{"formula": "O segregants at the asymmetric 52.2° Σ75 (3 -4 0)/(2 -11 10) grain boundary in fcc Rh", "case": "lowest-energy decoration found, 5.54 solute atoms per nm²", "xc": "r2SCAN meta-GGA", "remark": "not checked against measurements; the solute changed the boundary's structure", "segregation energy from its most stable site in bulk Rh, mean per solute atom (negative if bound) [eV]": -1.88}
{"formula": "pair of neutral Na and Ca atoms in vacuum", "case": "zero of energy at infinitely separated atoms, lowest electronic state obtained", "xc": "scalar-relativistic MP2", "remark": "not checked against measurements", "pair potential V(r) at r = 1.5 Å [eV]": 11.46, "pair potential V(r) at r = 1.6 Å [eV]": 8.587, "pair potential V(r) at r = 1.8 Å [eV]": 5.264, "pair potential V(r) at r = 2 Å [eV]": 3.484, "pair potential V(r) at r = 2.2 Å [eV]": 2.331, "pair potential V(r) at r = 2.4 Å [eV]": 1.503}
{"formula": "H-terminated Si0.5Ge0.5(001)-(2×1), pseudomorphically strained to Si (−2.0%)", "case": "reaction H* + H* → H2(g) (recombinative desorption) at the two atoms of one dimer (Si-H and Ge-H), 2.36 nm² surface cell", "xc": "transition-state theory on HSE06-D3(BJ)//r2SCAN+rVV10", "remark": "r2SCAN+rVV10 missed its lab check on barriers; a higher saddle may lie on the way; one random arrangement of the alloy; other bonds change too; the surface rearranged as it relaxed", "log10 of the rate constant in s⁻¹ at 400 °C": -2.7, "log10 of the rate constant in s⁻¹ at 600 °C": 1.0, "log10 of the rate constant in s⁻¹ at 800 °C": 3.4, "log10 of the rate constant in s⁻¹ at 1000 °C": 5.0}
{"formula": "anatase titanium(IV) oxide", "sg": "No. 141", "case": "Cu interstitial", "xc": "DD-RSH-CAM", "shortest Cu–O bond length, q = +3 [angstrom]": 1.78, "shortest Cu–O bond length, q = +2 [angstrom]": 1.89, "shortest Cu–O bond length, q = +1 [angstrom]": 2.00}